First-principles data

gaseous SnH2(OH2)⁻, doublet, in loosely held pieces, anion of: aquadihydridotin
functional: ωB97X-D3(BJ)
E_ZPE: 0.920 eV
lowest normal-mode frequency (harmonic): 96 cm-1
max. harmonic vib. freq.: 3786 cm-1

gaseous Ir(N2)⁺, triplet, cation of: (dinitrogen)iridium
functional: ωB97X-D3(BJ)
E_ZPE: 0.215 eV

gaseous Si(SH)4, name: tetrakis(sulfanyl)silane
functional: ωB97X-D3(BJ)
E_ZPE: 1.111 eV

gaseous TiCp(OMe)3, name: (cyclopentadienyl)trimethoxotitanium
functional: ωB97X-D3(BJ)
E_ZPE: 5.764 eV